DFT results

The reaction [C9H16N2]* + Ru(tmm)(CO)3 → [C9H16N2]Ru(tmm)(CO)2* + CO (Ru(tmm)(CO)3 = tricarbonyl(trimethylenemethane)ruthenium) at a full inhibitor layer of 1,3-diisopropylimidazol-2-ylidene (bound by IiPr → IiPr*; 1.3 per nm²) on Cu(111) (clean surface) (lateral cell area 1.48 nm², under 10 Pa of gas) was studied in transition-state theory on optB88-vdW//r²SCAN+rVV10 (remark: not checked against measurements; from a constrained structure, not a true saddle; the final products' energy is unknown; with estimated vibrations), where its log10 of the site-normalised net rate (s⁻¹) at 150 °C, parallel reactions not considered equals -39.0, its log10 of the site-normalised net rate (s⁻¹) at 250 °C, parallel reactions not considered equals -31.8 and its log10 of the site-normalised net rate (s⁻¹) at 350 °C, parallel reactions not considered equals -26.8.

Within transition-state theory on ωB97M-V//r²SCAN+rVV10, the reaction O-H* + HfCl4 → O-HfCl3* + HCl at a full inhibitor layer of (dimethylamino)trimethylsilane (bound by SiMe3(NMe2) + H* → SiC3H9* + C2H7N; 2.5 per nm²), less one molecule per cell, on α-cristobalite SiO$_{2}$(101) with 4.9 Q³ silanols per nm² (lateral cell area 1.63 nm², under 10 Pa of gas) (remark: not checked against measurements; from a constrained structure, not a true saddle; with estimated vibrations) is found to have a log10 of the site-normalised net rate (s⁻¹) at 150 °C, parallel reactions not considered of 4.1, a log10 of the site-normalised net rate (s⁻¹) at 250 °C, parallel reactions not considered of 4.1 and a log10 of the site-normalised net rate (s⁻¹) at 350 °C, parallel reactions not considered of 3.8.

Within transition-state theory on optB88-vdW//r²SCAN+rVV10, the reaction Ru(CO)3(dmbd·H)* + H2 → RuH(CO)3(dmbd·H)* + H* (with that H on an atom that held the fragment) on TiN(111), with a full layer of O in the places of the next N, and H on one O in three, carrying the product of O-H* + Ru(dmbd)(CO)3 → O-Ru(CO)3(dmbd·H)* (lateral cell area 0.93 nm², under 10 Pa of gas) (remark: not checked against measurements; includes a rearrangement of the surface; the product can fall back, so it assumes a further step that takes 1 s; with estimated vibrations) is found to have a log10 of the site-normalised net rate (s⁻¹) at 150 °C, parallel reactions not considered of -7.9, a log10 of the site-normalised net rate (s⁻¹) at 250 °C, parallel reactions not considered of -8.4, a log10 of the site-normalised net rate (s⁻¹) at 350 °C, parallel reactions not considered of -8.7 and a log10 of the site-normalised net rate (s⁻¹) at 450 °C, parallel reactions not considered of -9.0.

Within transition-state theory on optB88-vdW//r²SCAN+rVV10, the reaction O-H* + HfCp(NMe2)3 → O-Hf(C5H5)(NMe2)2* + HNMe2 (HfCp(NMe2)3 = (cyclopentadienyl)tris(dimethylamido)hafnium) at a full inhibitor layer of 1,2,4-triazole (bound by triazole + OH* → C2H2N3* + H2O; 4.2 per nm²), less one molecule per cell, on OH-terminated amorphous HfO$_{2}$ (6.7 OH nm⁻²) (lateral cell area 1.19 nm², under 10 Pa of gas) (remark: not checked against measurements; a surface atom is drawn up, over an unknown barrier; from a constrained structure, not a true saddle; one patch of a glass that a learned potential made; the top may be a constrained point on the way into the layer; with estimated vibrations) is found to have a log10 of the site-normalised net rate (s⁻¹) at 150 °C, parallel reactions not considered of -7.9, a log10 of the site-normalised net rate (s⁻¹) at 250 °C, parallel reactions not considered of -7.5 and a log10 of the site-normalised net rate (s⁻¹) at 350 °C, parallel reactions not considered of -7.3.